DFT results

copper dialuminide (CuAl2) [I4/mcm], random distribution of Nb on the Al sublattice, c = 11.9/100 per lattice site, or 18% relative to Al sites only / PBEsol / typical dNN(Nb–Nb) 2.88 angstrom / typical nearest-neighbor distance from Nb to Cu 2.66 angstrom / typical nearest-neighbor distance from Nb to Al 2.72 angstrom / typical dNN(Cu–Cu) 2.39 angstrom / typical nearest-neighbor distance from Cu to Al 2.47 angstrom / typical dNN(Al–Al) 2.73 angstrom